Computed values

hydroxylated m-HfO2(-111) with 2.3 terminal and 2.3 bridging OH groups per nm², band of the O-H stretch of OH bonded to Hf and Mo (one mode per cell) at the reacting site after the step O-MoF5* + H2O → O-MoF4(OH)* + HF (earlier: MoF6 binds at O-H and loses F as HF), 1.3 nm² supercell by PBEsol (remark: other bonds also changed, which the equation doesn't show; the product may have lower forms) -> ⟨d⟩ of the stretching bonds 0.975 Å
θ-Al2O3 (C2/m), Hf on Al's site next to N on O's site, in its lowest form at each charge by DD-r2SCAN (remark: not checked against measurements) -> charge-state transition level (2-/-) referenced to the VBM 7.71 eV, pressure coefficient of the (-1/-2) charge transition level with respect to the valence band edge 11 meV/GPa, pressure coefficient of the energy separation from the (-1/-2) level up to the CBM 34 meV/GPa